DFT results

compound & symmetry & method & result \\
\hline
Hf2TeO6 & P-1 & r²SCAN+rVV10 & density 8.72 g/cm³; energy relative to competing phases 57 meV per atom; atomisation energy per atom 6.56 eV atom⁻¹ \\
TiAg7 & Fm-3m & r²SCAN & density 9.52 g/cm³; energy relative to competing phases 133 meV per atom; atomisation energy per atom 2.98 eV atom⁻¹; density of states at the Fermi level 0.44 per eV per atom \\
ScCrF5 & P-1 & r²SCAN+U & density 3.04 g/cm³; energy relative to competing phases 26 meV per atom \\
AgTiVO5 & Pmn21 & r²SCAN & density 4.71 g/cm³; energy relative to competing phases 58 meV per atom; atomisation energy per atom 5.65 eV atom⁻¹ \\